First-principles data

Crystal; Symmetry; Method; Lattice constant a [Å]; Lattice constant c [Å]
ordered Hf0.5Zr0.5N; #166; r2SCAN; 3.209; 15.86